With r²SCAN+rVV10, we obtain for monoclinic C4H5CdN2O4P (P2_1/c) a modulus of rigidity (G) of 13.4 GPa, a Young's modulus of 34.5 GPa, a ν of 0.29, a D_calc of 2.65 g/cm³, a bulk modulus of 25.7 GPa and a universal anisotropy factor AU of 0.99.

Calculations on Rb2LaPuTe4 (P2/m) with r²SCAN+rVV10 shifted to the HSE06 gap yield a refractive index n (λ → ∞) of 2.36, an optical permittivity ε_opt of 5.56, a RI at 589 nm of 2.60, a long-wavelength birefringence of 0.194, an optical anisotropy Δn (589 nm) of 0.325 and an energy at which direct absorption first reaches 1 per micrometre of 2.11 eV.

With r2SCAN meta-GGA, we obtain for rhombohedral Ca2MgPt3 (R-3m) a dNN(Mg–Pt) of 2.64 Å and a dNN(Ca–Pt) of 3.08 Å.

With HSE06 hybrid DFT, we obtain for triclinic C17H13FO4S (P-1) a computed bandgap energy of 2.9 eV.

Calculations on rhombohedral Nb3O (R-3c) with r2SCAN meta-GGA yield a D_calc of 8.22 g/cm³.

With r²SCAN+U+rVV10, we obtain for CaCo2Mn4O12 (C2) a magnetisation μ0M of 0.68 T.

Calculations on trigonal Rb3Ag2CrF9 (P-3m1) with r²SCAN+U yield a mean atoms-in-molecules (AIM) charge on Rb of 0.91 e, a mean atoms-in-molecules (AIM) charge on Ag of 1.03 e, a mean atoms-in-molecules (AIM) charge on Cr of 2.03 e and a mean atoms-in-molecules (AIM) charge on F of -0.76 e.

With r2SCAN meta-GGA, we obtain for orthorhombic Ca2Ag5Au4 (Fmmm) a mean atoms-in-molecules (AIM) charge on Ca of 1.49 e, a mean atoms-in-molecules (AIM) charge on Ag of -0.09 e and a mean atoms-in-molecules (AIM) charge on Au of -0.64 e.